First-principles data

tetragonal intermetallic HfTaCd [P4/nmm] was studied in HSE12, where its density of states within about 0.2 eV of the Fermi level equals 0.399 states/eV per atom.

Within HSE06, Li6AsO5I [F-43m] is found to have a mean electron mass of 0.50 m_e.

Within r2SCAN+SOC, monoclinic cadmium nitride (CdN$_6$) [C2] (uniaxial [100] strain of +2.4%, laterally clamped) is found to have a computed smallest direct gap of 2.736 eV.

Within HSE06, monoclinic In$_2$Al$_4$AsP$_3$Sb$_2$ [C2] is found to have a computed band gap of 1.18 eV.

tetragonal cadmium tin sulfide (Cd$_3$SnS$_4$) [P4/mmm] (at the lattice parameters of Pb$_3$SnS$_4$) was studied in HSE06, where its density of states within about 0.2 eV of the Fermi level equals 0.057 states/eV per atom.

orthorhombic intermetallic Nb$_2$VIr [Ama2] was studied in HSE06, where its bulk modulus equals 249 GPa.

Within GGA-PBEsol, monoclinic intermetallic Au$_2$Al [C2/m] (remark: without LO-TO splitting) is found to have a top optical phonon of 297 cm-1.

orthorhombic intermetallic TiTaNbAl$_9$ [Fmm2] was studied in GGA-PBEsol (remark: without LO-TO splitting), where its top optical phonon equals 382 cm-1.